Pb₂Bi₂S₅ in P-3m1, #164 (P-3m1 order with 0% unlike pairs) was studied in SOGGA (remark: doubtful: it includes the strain energy of another functional's geometry), where its E − E(P-3m1 order, 29% unlike pairs) equals 133.9 meV atom⁻¹.